{"compound": "PrTh3", "space_group": "Pm-3m", "method": "r2SCAN", "atomic volume [Å3/atom]": 32.9}
{"compound": "Ba3Sb2P4", "space_group": "P21/c", "method": "r2SCAN", "density [g/cm³]": 4.59, "decomposition energy ΔE_d (compound minus competing phases) [meV atom⁻¹]": 68, "atomization energy per atom [eV per atom]": 3.65}
{"compound": "Li2Co2NiRh3", "space_group": "P-6m2", "method": "PBEsol", "density [g/cm³]": 8.47, "total DOS at the Fermi energy [per eV per atom]": 0.88}
{"compound": "CaAl2TaS6", "space_group": "P2/m", "method": "r2SCAN+rVV10", "net spin moment [μ_B/atom]": 0.00}
{"compound": "NaZnFeO3", "space_group": "Cc", "method": "HSE06", "calculated E_g (direct) [eV]": 4.03}
{"compound": "Zn2CrS4", "space_group": "P1", "method": "r2SCAN+rVV10", "E_form [eV per atom]": -0.89}
{"compound": "Li5AsO", "space_group": "C2/c", "method": "r2SCAN+rVV10", "net spin moment [μ_B/atom]": 0.00}
{"compound": "SrBeO2", "space_group": "I-42d", "method": "r2SCAN", "density [g/cm³]": 4.75, "decomposition energy ΔE_d (compound minus competing phases) [meV atom⁻¹]": 179, "atomization energy per atom [eV per atom]": 5.62}
{"compound": "FeCN3H6Se2", "space_group": "P-1", "method": "r2SCAN+rVV10", "E_form [eV per atom]": -0.33}
{"compound": "NbCo2", "space_group": "P4/mmm", "system": "j: 0.44, double counting: fixed, bands: r2scan, kelvin: 600", "method": "r2SCAN+DMFT at 600 K with J = 0.44 eV and a fixed double counting, paramagnetic", "DMFT spectral gap in the paramagnetic state [eV]": 0.0, "largest long-lived local moment along one axis in paramagnetic DMFT [Bohr magnetons]": 0.72, "largest instantaneous local magnetic moment along one axis from DMFT [Bohr magnetons]": 1.72, "measured": "NbCo2 (MgCu2 type, Fd-3m): band gap 0 eV (a metal, no gap)"}
{"compound": "HoMnFeSiC", "space_group": "C2/m", "method": "r2SCAN", "density [g/cm³]": 7.70, "decomposition energy ΔE_d (compound minus competing phases) [meV atom⁻¹]": -8, "total DOS at the Fermi energy [per eV per atom]": 0.44}
{"compound": "Ag2ZnSiS4", "space_group": "I-4", "method": "r2SCAN", "E_form [eV per atom]": -0.62}
{"compound": "Ti2TaB6", "space_group": "P6/mmm", "method": "r2SCAN", "atomic volume [Å3/atom]": 8.7}
{"compound": "Fe2MoO6", "space_group": "C222", "method": "r2SCAN+U", "incompressibility [GPa]": 130}
{"compound": "In2O", "space_group": "Pn-3m", "method": "r2SCAN", "net spin moment [μ_B/atom]": 0.00}
{"compound": "Ti10TaW2MoN14", "space_group": "P1", "method": "r2SCAN", "density [g/cm³]": 8.05, "decomposition energy ΔE_d (compound minus competing phases) [meV atom⁻¹]": 101, "atomization energy per atom [eV per atom]": 6.62, "total DOS at the Fermi energy [per eV per atom]": 0.37}
{"compound": "Mg2O", "space_group": "P4/nmm", "method": "r2SCAN", "E_form [eV per atom]": -1.85}
{"compound": "Sc2V3Sb4", "space_group": "P63/mmc", "method": "r2SCAN+rVV10", "atomic volume [Å3/atom]": 21.6}
{"compound": "Cs2SrAu2Bi2", "space_group": "I41/amd", "method": "r2SCAN+rVV10", "E_form [eV per atom]": -0.45}
{"compound": "Sr2ZnTl2Sn", "space_group": "P3m1", "method": "r2SCAN", "density [g/cm³]": 7.26, "atomization energy per atom [eV per atom]": 2.53, "total DOS at the Fermi energy [per eV per atom]": 0.157}
{"compound": "SrZrO3", "space_group": "R-3", "method": "r2SCAN", "calculated E_g (direct) [eV]": 5.42}
{"compound": "Ti5Os7Sb3", "space_group": "R3m", "method": "r2SCAN", "atomic volume [Å3/atom]": 16.1}
{"compound": "MnCo2Cu2Be2Ga", "space_group": "P4/mmm", "method": "r2SCAN", "atomic volume [Å3/atom]": 10.8}
{"compound": "MnCu3Al4(10-11)", "space_group": "R-3m", "method": "r2SCAN", "work function [eV]": 3.92}